Computed values

We ran TASK on a regular Si–Si bond with a single additional H atom, near the SiO2/Si-strained Si0.75Ge0.25(001) interface (located in Si0.75Ge0.25, interface 1 at a distance of 1.6 Å) (remark: one site in one model; its depth differs with its charge; the same calculation in HSE06 missed its lab check) and found that its transition level above valence band of Si0.75Ge0.25 (+1/-1) is 0.44 eV.